| crystal | symmetry | theory | magnetic moment [μB per atom] |
|---|---|---|---|
| ZnSrOTe | R3m, No. 160 | DFT-r2SCAN | 0.00 |